Simulation summary

## gaseous GeCl3SiH2Cl
ωB97X-D3(BJ) results
dipole moment: 2.41 D